First-principles data

Si-C bond breaking by HF2⁻ in the water-solvated SiF3-CH3 cluster model of a low-permittivity organosilicate, 6 further explicit waters, etchant at 1 mol/L, associative path | ωB97M-V/SMD//B3LYP-D4 (remark: this method missed its lab check) | Gibbs energy barrier at 25 °C (largest rise from the reactants or any minimum reached first) 112.5 kJ/mol | log10 of the Eyring rate per bond in s⁻¹ (25 °C, 1 mol/L of etchant) -6.9 | log10 of the second-order Eyring rate constant per bond in L mol⁻¹ s⁻¹ (25 °C, dilute limit) -6.9
Ge–O bond cleavage in GeCl2(OH)-OGeH3 (a cluster model of GeO2) by OH⁻ in aqueous solution, 3 further explicit waters, etchant at 1 mol/L, associative path | PBE0-D3(BJ)/SMD//B3LYP-D4 (remark: this method missed its lab check) | Gibbs energy barrier at 25 °C (largest rise from the reactants or any minimum reached first) 55.3 kJ/mol | log10 of the Eyring rate per bond in s⁻¹ (25 °C, 1 mol/L of etchant) 3.1
aqueous cleavage of the Si-O bond of Si(OSiH3)3-OH (a cluster model of SiO2) by OH⁻, 3 further explicit waters, etchant at 1 mol/L, associative path | ωB97M-V/SMD//B3LYP-D4 (remark: this method missed its lab check) | Gibbs energy barrier at 25 °C (largest rise from the reactants or any minimum reached first) 71.4 kJ/mol | log10 of the Eyring rate per bond in s⁻¹ (25 °C, 1 mol/L of etchant) 0.3 | log10 of the second-order Eyring rate constant per bond in L mol⁻¹ s⁻¹ (25 °C, dilute limit) 4.3
reaction in water in which HO2⁻ oxidizes the Si–Ge bond of Si(OSiH3)3-GeH3 (a molecular model of SiGe underneath its native oxide), 3 further explicit waters, etchant at 1 mol/L, multistep oxidation | PBE0-D3(BJ)/SMD//B3LYP-D4 (remark: this method missed its lab check; ωB97M-V's barriers for Ge and SiGe are far above those from measured etch rates) | Gibbs energy barrier at 25 °C (largest rise from the reactants or any minimum reached first) 37.0 kJ/mol | log10 of the Eyring rate per bond in s⁻¹ (25 °C, 1 mol/L of etchant) 6.3
H2O2-induced oxidation in water of the Ge–Si linkage in a GeH(GeH3)2–SiH3 cluster representing SiGe, 3 further explicit waters, etchant at 1 mol/L, an alternative to the lowest path found, one-step oxidation | r2SCAN-D4/SMD//B3LYP-D4 (remark: this method missed its lab check; ωB97M-V's barriers for Ge and SiGe are far above those from measured etch rates) | Gibbs energy barrier at 25 °C (largest rise from the reactants or any minimum reached first) 86.6 kJ/mol
aqueous cleavage of the Si-O bond of SiF-O at a corner of the cage Si4O6, whose other corners bear H (a cluster model of SiO2) by HF2⁻, 3 further explicit waters, etchant at 1 mol/L, an alternative to the lowest path found, associative path | r2SCAN-D4/SMD//B3LYP-D4 (remark: this method missed its lab check) | Gibbs energy barrier at 25 °C (largest rise from the reactants or any minimum reached first) 30.2 kJ/mol
Si–O bond cleavage in Si(OSiH3)(OH)2-OSiH3 (a cluster model of SiO2) by H2PO4⁻ in aqueous solution, 3 further explicit waters, etchant at 1 mol/L, associative path | LC-ωPBE-D3(BJ)/SMD//B3LYP-D4 (remark: this method missed its lab check) | Gibbs energy barrier at 25 °C (largest rise from the reactants or any minimum reached first) 53.9 kJ/mol | log10 of the Eyring rate per bond in s⁻¹ (25 °C, 1 mol/L of etchant) 3.4
H2O2-induced oxidation in water of the Ga–Sb linkage in a GaCl2(H2O)–SbH2 cluster representing GaSb, 3 further explicit waters, etchant at 1 mol/L, multistep oxidation | r2SCAN-D4/SMD//B3LYP-D4 (remark: this method missed its lab check; B3LYP-D4 and ωB97M-V disagree, so the saddle may be misplaced; the metal has fewer neighbors than in many solids, so may react far more easily than its film; the metal may hold too few waters; ωB97M-V's barriers on metals are below measured ones) | Gibbs energy barrier at 25 °C (largest rise from the reactants or any minimum reached first) 48.8 kJ/mol | log10 of the Eyring rate per bond in s⁻¹ (25 °C, 1 mol/L of etchant) 4.2
F⁻-mediated hydrolysis of the Si–O linkage in the SiO2 model compound Si(OH)3-OSiH3 under aqueous conditions, 3 further explicit waters, etchant at 1 mol/L, associative path | r2SCAN-D4/SMD//B3LYP-D4 (remark: this method missed its lab check) | Gibbs energy barrier at 25 °C (largest rise from the reactants or any minimum reached first) 67.2 kJ/mol | log10 of the Eyring rate per bond in s⁻¹ (25 °C, 1 mol/L of etchant) 1.0
Si–O bond-breaking reaction Si(OH)3-OGe(OH)3 + F⁻ in water (SiGe oxide cluster model), 3 further explicit waters, etchant at 1 mol/L, associative path | ωB97M-V/C-PCM//B3LYP-D4 (remark: this method missed its lab check) | Gibbs energy barrier at 25 °C (largest rise from the reactants or any minimum reached first) 48.5 kJ/mol | log10 of the Eyring rate per bond in s⁻¹ (25 °C, 1 mol/L of etchant) 4.3
the aqueous cleavage of the Sc-O bond of Sc(OH)2(H2O)-OSc(OH)2(H2O) (a cluster model of Sc2O3) by HF, 3 further explicit waters, etchant at 1 mol/L, a path on which the metal first binds the new group | r2SCAN-D4/SMD//B3LYP-D4 (remark: this method missed its lab check; the metal has fewer neighbors than in many solids, so may react far more easily than its film; the metal may hold too few waters; ωB97M-V's barriers on metals are below measured ones; forms with a further bridge, which can be much lower, were left out) | Gibbs energy barrier at 25 °C (largest rise from the reactants or any minimum reached first) 48.3 kJ/mol | log10 of the Eyring rate per bond in s⁻¹ (25 °C, 1 mol/L of etchant) 4.3
Si-Si bond breaking by a pair of HF molecules in water for silicon modeled as a Si(SiH3)F2-SiH3 cluster, 3 further explicit waters, etchant at 1 mol/L, its parts already together, an alternative to the lowest path found, associative path | ωB97M-V/C-PCM//B3LYP-D4 (remark: this method missed its lab check; the vibrations don't confirm a saddle) | Gibbs energy barrier at 25 °C (largest rise from the reactants or any minimum reached first) 106.8 kJ/mol
the aqueous cleavage of the Ga-O bond of Ga(OH)2(H2O)-OSn(OH)3 (a cluster model of an oxide of In, Ga, Zn or Sn, such as IGZO or ITO) by HF2⁻, 3 further explicit waters, etchant at 1 mol/L, a path on which the metal first binds the new group | ωB97M-V/SMD//B3LYP-D4 (remark: this method missed its lab check; the metal has fewer neighbors than in many solids, so may react far more easily than its film; the metal may hold too few waters; ωB97M-V's barriers on metals are below measured ones; forms with a further bridge, which can be much lower, were left out) | Gibbs energy barrier at 25 °C (largest rise from the reactants or any minimum reached first) 19.4 kJ/mol | log10 of the Eyring rate per bond in s⁻¹ (25 °C, 1 mol/L of etchant) 9.4
Si–O bond cleavage in the low-k organosilicate cluster model Si(CH3)(OH)2–OSiH3 by F⁻ with NH4⁺ in aqueous solution, 3 further explicit waters, etchant at 1 mol/L, its parts already together, associative path | ωB97M-V/C-PCM//B3LYP-D4 (remark: this method missed its lab check) | Gibbs energy barrier at 25 °C (largest rise from the reactants or any minimum reached first) 65.1 kJ/mol | log10 of the Eyring rate per bond in s⁻¹ (25 °C, 1 mol/L of preassociated etchant) 1.4
breaking of the Sc-O bond in a cluster model of Sc2O3, ScF2(H2O)-OSc(OH)2(H2O), by HF with H3O⁺ participation in the aqueous phase, 3 further explicit waters, etchant at 1 mol/L, its parts already together, an alternative to the lowest path found, a path on which the metal first binds the new group | LC-ωPBE-D3(BJ)/SMD//B3LYP-D4 (remark: this method missed its lab check; the metal has fewer neighbors than in many solids, so may react far more easily than its film; the metal may hold too few waters; ωB97M-V's barriers on metals are below measured ones; forms with a further bridge, which can be much lower, were left out) | Gibbs energy barrier at 25 °C (largest rise from the reactants or any minimum reached first) 42.2 kJ/mol
breaking of the In-O bond in a cluster model of In2O3, In(OH)2(H2O)-OIn(OH)2(H2O), by HF with H3O⁺ participation in the aqueous phase, 3 further explicit waters, etchant at 1 mol/L, its parts already together, an alternative to the lowest path found, a path on which the metal first binds the new group | ωB97M-V/C-PCM//B3LYP-D4 (remark: this method missed its lab check; the metal has fewer neighbors than in many solids, so may react far more easily than its film; the metal may hold too few waters; ωB97M-V's barriers on metals are below measured ones; forms with a further bridge, which can be much lower, were left out) | Gibbs energy barrier at 25 °C (largest rise from the reactants or any minimum reached first) 82.5 kJ/mol